Calculated properties

crystal & space group & system & theory & free-to-bound emission linewidth at 300 K (electron capture in charge state 0) [eV] \\
\hline
Bi4 Ge3 O12 & I$\bar{4}$3d & N atom occupying an O lattice site (N$_{O}$) & r2SCAN with HSE06 band edges & 0.63 \\